Simulation summary

According to MACE-MPA-0 (machine-learned potential), a neutral W vacancy defect (v_W) in Ta₃W₂Fe (#123) (supercell size: 24 atoms, reference: pure elements) has a formation energy E_f of 2.8 eV.